Crystal	Case	Functional	Remark	ΔE_rxn per molecule (vs uncoated surface + gas, negative if favourable) [eV]	Φ_bare [eV]
clean Cu(111)	ordered monolayer of the phosphonic acid C11H25O3P (R-PO(OH)2 → RPO3H* + ½ H2, R = undecyl), Γ = 5.21 molecules nm⁻², 2/cell	BEEF-vdW on rev-vdW-DF2 geometries	not checked against measurements	-1.31	4.99